DFT results

[optPBE-vdW] Ta3Mo3C4 (space group P4mm), neutral V_Mo center (site 1 of 3), supercell size: 40 atoms: density of states N(E) averaged over approximately E_F ± 0.4 eV = 0.514 states/eV per atom
[HSE06 hybrid DFT] ScNi7 (space group P-6m2), neutral V_Ni center (site 2 of 3), supercell size: 24 atoms: density of states N(E) averaged over approximately E_F ± 0.4 eV = 0.299 states/eV per atom, spin polarisation in the vicinity of the Fermi level = -26.54 %, total spin magnetic moment of the cell = 12.35 μ_B, maximum local spin moment = 0.982 μ_B
[HSE06 hybrid DFT] Pt2CuIn (space group I4/mmm), neutral V_Cu center, supercell size: 32 atoms: density of states N(E) averaged over approximately E_F ± 0.4 eV = 0.251 states/eV per atom
[SOGGA11] Cu2FeSiSe4 (space group Fmm2) (remark: not the ground state): density of states N(E) averaged over approximately E_F ± 0.4 eV = 0.421 states/eV per atom, spin polarisation in the vicinity of the Fermi level = -50.85 %, maximum local spin moment = 3.183 μ_B
[HSEsol] Hf2Ta2C3N (space group Pmmm), neutral C_N center, supercell size: 32 atoms: density of states N(E) averaged over approximately E_F ± 0.4 eV = 0.183 states/eV per atom
[MS0] SrMg11Ni (space group C2/m): density of states N(E) averaged over approximately E_F ± 0.4 eV = 0.522 states/eV per atom
[HSE06 hybrid DFT] ZrCd (space group P4/nmm), neutral V_Cd center, supercell size: 36 atoms: density of states N(E) averaged over approximately E_F ± 0.4 eV = 0.591 states/eV per atom
[r2SCAN meta-GGA] Hf2NbMn3 (space group P4/mmm): density of states N(E) averaged over approximately E_F ± 0.4 eV = 0.725 states/eV per atom, spin polarisation in the vicinity of the Fermi level = -30.76 %, maximum local spin moment = 2.921 μ_B
[DFT-LDA] Au2Cu (space group I4/mmm), Pd_Au center, 1 in every 18 substituted (remark: doubtful: the cells may differ in a second way, such as a distortion that only some of them made, so their differences needn't come from the stated change): density of states N(E) averaged over approximately E_F ± 0.4 eV = 0.268 states/eV per atom
[DFT (PBEsol)] VIr3 (space group P63/mmc): density of states N(E) averaged over approximately E_F ± 0.4 eV = 0.487 states/eV per atom, Voigt–Reuss–Hill shear modulus = 211.2 GPa, polycrystalline Young's modulus (Hill) = 528.9 GPa, elastic constant C11 = 664.8 GPa, elastic constant C12 = 204.5 GPa, elastic constant C13 = 189.3 GPa
[revTPSS] TaMo3CN3 (space group P3m1), Cl_C center, 1 in every 4 substituted (remark: doubtful: the average over energy may be far from the value at the Fermi level itself, and can even change the other way): density of states N(E) averaged over approximately E_F ± 0.4 eV = 0.370 states/eV per atom
[optB88-vdW] WReSe3S, sheet: density of states N(E) averaged over approximately E_F ± 0.4 eV = 0.406 states/eV per atom
[r2SCAN meta-GGA] SrMnP (space group P4/nmm): density of states N(E) averaged over approximately E_F ± 0.4 eV = 0.500 states/eV per atom, spin polarisation in the vicinity of the Fermi level = -28.80 %, maximum local spin moment = 1.983 μ_B
[r2SCAN meta-GGA] TiTaW2 (space group P4mm): density of states N(E) averaged over approximately E_F ± 0.4 eV = 1.054 states/eV per atom
[r2SCAN meta-GGA] rhombohedral Mn5Al8, Re_Mn center (next to 6 Al and 6 Mn), 1 in every 10 substituted: density of states N(E) averaged over approximately E_F ± 0.4 eV = 0.494 states/eV per atom, spin polarisation in the vicinity of the Fermi level = -19.30 %, total spin magnetic moment of the cell = 26.25 μ_B, maximum local spin moment = 3.261 μ_B
[HSE06 hybrid DFT] Ir3RhIn4 (space group I4/mmm), neutral V_Ir center (8-fold site), supercell size: 32 atoms: density of states N(E) averaged over approximately E_F ± 0.4 eV = 0.354 states/eV per atom